## a-InGaZnO4 model prepared by cooling at 270 K/ps, O atom (bonded to 2 In, 1 Ga and 1 Zn at 1.82 to 2.25 Å), defect-free, quenched sample 8
r2SCAN meta-GGA results
remark: such values missed their lab check; a learned potential made the glass
nuclear quadrupole coupling constant C_Q of ¹⁷O: -3.59 MHz
quadrupolar asymmetry: 0.40